{"formula": "TaMoVO6", "sg": "#113", "case": "(100) face, 9.5 Å thick", "xc": "HSE12", "remark": "doubtful: it includes the strain energy of another functional's geometry", "surface energy per unit area [J m-2]": 1.35}
{"formula": "ordered In0.5Ga0.5Sb", "sg": "#26", "xc": "PET-MAD-S 1.6 (machine-learned potential)", "K0 [GPa]": 45}
{"formula": "Ti5Ge2Bi", "sg": "#69", "case": "Zn substituting for Ge, 1 in every 8 substituted", "xc": "LDA", "DOS within ~0.4 eV of EF [states/eV per atom]": 1.121}
{"formula": "Si2Te3", "sg": "#162", "case": "two-dimensional crystal, 1L", "xc": "LDA", "vacuum work function [eV]": 4.90}
{"formula": "Ga2BAs2Sb", "sg": "Cm", "case": "Zn substituting for B, 1 in 5", "xc": "MS2", "remark": "doubtful: it includes the strain energy of another functional's geometry", "substitution energy [eV]": -0.01}
{"formula": "ordered Hf0.5Zr0.5N", "sg": "#187", "case": "W substituting for Hf, 1 in every 9 substituted", "xc": "r²SCAN", "DOS within ~0.4 eV of EF [states/eV per atom]": 0.271}
{"formula": "WTa4C5", "case": "(100)-cut slab, film thickness ~14 Å, {211}-oriented with respect to the parent cubic axes, Nb in place of the outermost Ta", "xc": "PBEsol", "avg. NN distance rNN [Å]": 2.124, "thickness between the outermost atoms [Å]": 12.30, "substituent–host NN distance in the slab [Å]": 2.045}
{"formula": "Pb2SnS2Te", "sg": "P-3m1", "case": "(10-10) surface, 11.1 Å film", "xc": "SCAN+rVV10", "remark": "doubtful: the cell's symmetry or starting geometry may have kept it from a lower structure", "valence band maximum below the vacuum level [eV]": 4.96}